Simulation summary

At the PET-OMat-S+D3(BJ) (machine-learned potential) level, Bi₂SSeTe (Pm) shows an E_f of -0.37 eV/atom. According to rMS-RPBEl, La2IrGe (P21/m) (remark: doubtful: it includes the strain energy of another functional's geometry) has an E_f of -0.75 eV/atom. At the BEEF-vdW level, CrMn₃V₄ (P4/mmm) (remark: doubtful: it includes the strain energy of another functional's geometry) shows an E_f of -0.24 eV/atom. At the HSE06 hybrid DFT level, CdSnP₂ (cadmium tin phosphide) (Amm2) (remark: doubtful: it includes the strain energy of another functional's geometry) shows an E_f of -0.06 eV/atom. Experiment gives CdSnP2 (I-42d) a formation enthalpy of -89.8 kJ/mol. At the HSE06 hybrid DFT level, LaNi₄Si (Cmmm) (remark: doubtful: it includes the strain energy of another functional's geometry) shows an E_f of -0.53 eV/atom. According to DFT-LDA, Al₂C₂Cr₃Hf (P3m1) has an E_f of -0.29 eV/atom. At the MACE-MPA-0 (machine-learned potential) level, Al₅Co₂NiPd₂ (P1̄) shows an E_f of -0.68 eV/atom. According to r2SCAN meta-GGA, Br₂CuFeI₂ (C2) has an E_f of -0.62 eV/atom. According to HSE06 hybrid DFT, Fe₄IrPdSi₂ (P4̄m2) (remark: doubtful: it includes the strain energy of another functional's geometry) has an E_f of -0.36 eV/atom. According to PET-MAD-S 1.6 (machine-learned potential), BaBiCsHg (F4̄3m) has an E_f of -0.69 eV/atom. At the r2SCAN+rVV10 level, Ti4SiC5 (R3m) shows an E_f of 0.12 eV/atom. At the HSE06 hybrid DFT level, CuAg2In2 (P-3m1) (remark: doubtful: it includes the strain energy of another functional's geometry) shows an E_f of 0.01 eV/atom. At the r2SCAN meta-GGA level, Rb₂S₄Sn₂Sr (C2/m) shows an E_f of -1.26 eV/atom. At the r2SCAN meta-GGA level, Pt₄SnSr (F4̄3m) shows an E_f of -0.59 eV/atom. At the MACE-MPA-0 (machine-learned potential) level, ordered Ag₂Ga₂.₅Al₀.₅ (P4/mmm) shows an E_f of 0.01 eV/atom. According to MACE-MPA-0 (machine-learned potential), BaHfO₆Sc₂ (P4/mmm) has an E_f of -3.01 eV/atom.